Computed values

rock-salt GdN, (001) face, film thickness 4.9 Å / DFT-LDA / work function: 2.56 eV